Pbcn HfO2 (110) slab in vacuum (4 cation layers), 2 adsorbed H2O per face per 39 Å² surface unit cell, indices based on a 4.9 × 5.7 × 5.2 Å unit cell by r2SCAN+rVV10 (remark: not checked against measurements) => surface stress along the 5.20 Å cell edge (tensile positive) -0.37 N/m, surface stress component perpendicular to the 5.20 Å axis (positive in tension) 0.34 N/m, abs. shear surface stress (along the 5.20 Å cell axis) 0.02 N/m
vacuum-separated ZrO2 (100) slab containing 8 cation planes and constructed from the tetragonal structure (space group P42/nmc), indexed in a 3.6 × 3.6 × 5.2 Å basis, double-sided replacement of oxygen with NH, 1 per side per 37 Å² cell by r2SCAN+rVV10 (remark: not checked against measurements; it may have no barrier to the lower form; only metastable) => surface stress along the 5.20 Å cell edge (tensile positive) 1.39 N/m, surface stress component perpendicular to the 5.20 Å axis (positive in tension) 6.58 N/m, abs. shear surface stress (along the 5.20 Å cell axis) 0.19 N/m